Within WC, SrBaPbF6 [P3m1] (remark: doubtful: it includes the strain energy of another functional's geometry) is found to have an enthalpy of mixing ΔH_mix from the P-3m1 end members SrBa2F6 and SrPb2F6 of 2.806 meV/atom.